First-principles data

Q: What does HSE06 give for W$_{\mathrm{Zr}}$ in monoclinic zirconia?
A: The photoluminescence linewidth at 300 K for recombination of a valence-band hole with the defect in charge state +1 is 0.66 eV.